Simulation summary

Crystal & Symmetry & System & Theory & Remark & Calculated band gap [eV] & experiment \\
\hline
rhombohedral SrFeBi$_{2}$O$_{6}$ (strontium iron bismuth oxide) & R3 & - & B1WC & doubtful: the step to a band edge, which was taken from another method's bands, may not hold here & 0.62 & - \\
trigonal Ti-Ni-Cu-Al compound TiNiCuAl & P$\bar{3}$m1 & lattice fixed to that of HfNiCuAl & DFT (PBEsol) & - & 0.00 & - \\
orthorhombic BaLaKS$_{3}$ (barium lanthanum potassium sulfide) & Cmcm & - & B3LYP & doubtful: the cell's symmetry or starting geometry may have kept it from a lower structure & 3.20 & - \\
monoclinic AgCd$_{2}$GaSe$_{4}$ (silver cadmium gallium selenide) & Cm & - & HSEsol & - & 0.55 & AgCd2GaSe4 (phase not stated): band gap 1.7 eV (293 K, approximate value) \\
Sn5S6Te4 & P3m1 & - & TM & - & 0.00 & - \\
Hf2ZrVMn2Si4 & Cm & +2.4% uniaxial strain along [010], other dimensions held & r2SCAN meta-GGA & - & 0.00 & - \\
Fe5Co2Pd & I-4m2 & +1% biaxial strain in the (001) plane & DFT (PBEsol) & - & 0.00 & - \\
orthorhombic SrPdPt$_{2}$O$_{6}$ (strontium palladium platinum oxide) & Cmmm & - & DFT-LDA & - & 0.00 & - \\